| formula | space group | case | method | surface energy σ [J m⁻²] |
|---|---|---|---|---|
| ordered In0.5Al0.5Sb | R3m | (11-20) slab, 8.9 Å thick | LDA | 0.58 |
| Pb2SSe | R-3m | (11-20) surface, 10.8 Å film | PET-OMAD-S (machine-learned potential) | 0.52 |
| ThCr2Si2-type Rh2BaAs2 | I4/mmm | (101) slab, 11.5 Å thick | PBEsol | 0.97 |
| thortveitite-type In2Si2O7 | - | (110) slab, 5.2 Å thick | SevenNet-l3i5+D3(BJ) (machine-learned potential) | 1.07 |